Computed values

We ran r2SCAN+rVV10 on the band of the O-H stretch of OH bonded to Hf (the 2nd highest in wavenumber of 3 such; one mode per cell) at the reacting site before the step Hf-O-H* + Zr(NMe2)4 → Hf-O-Zr(NMe2)3* + HNMe2 (earlier: HfCl4 binds at O-H and loses Cl as HCl, then H2O replaces the grafted group's Cl with OH, releasing HCl (three times)) on α-cristobalite SiO2(101) surface with 4.9 single silanol groups per nm² (in-plane cell area of 1.6 nm²) (remark: such values missed their lab check in r2SCAN+rVV10) and found that its harmonic vibrational wavenumber ν̃ is 3852 1/cm, its anharmonic vibrational frequency in the Morse approximation is 3667 1/cm and its harmonic wavenumber after deuteration (H → D) is 2806 1/cm. We ran rev-vdW-DF2 on the band of the Mo-O stretch of O bonded to Mo (one mode per cell) at the reacting site after the step MoO2Cl2 → MoO2Cl* + Cl* on (2×2)-O/Ru(0001), 0.25 ML in hcp hollow sites (in-plane cell area of 1.0 nm²) (remark: such values missed their lab check in r2SCAN+rVV10; the product may have lower forms) and found that its harmonic vibrational wavenumber ν̃ is 953 1/cm.